Calculated properties

Within r²SCAN+rVV10, the reaction O-[C3H9Si]* + Hf(NMe2)4 → O-Hf(NMe2)3* + [C3H9Si]NMe2 (Hf(NMe2)4 = tetrakis(dimethylamido)hafnium) at a full inhibitor layer of (dimethylamino)trimethylsilane (bound by SiMe3(NMe2) + H* → SiC3H9* + C2H7N; 2.3 per nm²) on hydroxylated rutile SnO₂(110), with 4.7 terminal OH and 4.7 bridging OH per nm² (A = 1.29 nm² per cell) (remark: an unconfirmed saddle; may be too low, as electrons probably enter the slab's coarsely sampled conduction band; other bonds change too; sensitive to the slab's thickness) is found to have a d(Si–N) of the reacting pair at the TS of 1.85 Å, a d(Hf–O) of the reacting pair at the TS of 2.94 Å, a d(Si–O) of the reacting pair at the TS of 1.62 Å and a d(Hf–N) of the reacting pair at the TS of 2.34 Å.